{"formula": "triclinic Sb4SeTe5", "sg": "No. 2", "case": "neutral vacant antimony site (next to 1 Se and 5 Te), 30-atom cell, chemical potentials of the pure elements", "xc": "r2SCAN+D3(BJ)", "formation energy E_f [eV]": 1.61}